Simulation summary

Compound & Symmetry & Theory & Result \\
\hline
U3O8(OH)2 & No. 2 & DFT-r2SCAN & elastic modulus c11 107 GPa; elastic modulus c12 47.3 GPa; elastic modulus c13 43.6 GPa; elastic modulus c22 82.8 GPa; elastic modulus c23 47.1 GPa; elastic modulus c33 118 GPa \\
Ag2BiAlSe4 & No. 31 & r²SCAN+rVV10 & elastic modulus c44 5.2 GPa; elastic modulus c55 10.7 GPa; elastic modulus c66 10.1 GPa \\
Ag5Zn3 & No. 123 & DFT-r2SCAN & elastic modulus c11 139 GPa; elastic modulus c12 78.1 GPa; elastic modulus c13 104 GPa; elastic modulus c33 104 GPa; elastic modulus c44 57.5 GPa; elastic modulus c66 29.6 GPa \\
La2NiPtO6 & No. 14 & r²SCAN+U & elastic modulus c11 250 GPa; elastic modulus c12 150 GPa; elastic modulus c13 133 GPa; elastic modulus c22 201 GPa; elastic modulus c23 117 GPa; elastic modulus c33 284 GPa \\